the cleavage of the B–O bond of [B(OH)₃-OSiH₃]⁻ (a cluster model for borosilicate glass) by HF₂⁻ in water (3 extra explicit H2O, [etchant] = 1 M, dissociative mechanism) was studied in LC-ωPBE-D3(BJ)/SMD//B3LYP-D4 (remark: this method missed its lab check; continuum solvation is poor at so high a charge), where its overall free-energy barrier ΔG‡ (25 °C, largest climb from the reactants or any earlier minimum) equals 47.4 kJ/mol and its common logarithm of the transition-state theory (TST) rate per bond per second in 1 molar etchant at 25 °C equals 4.5.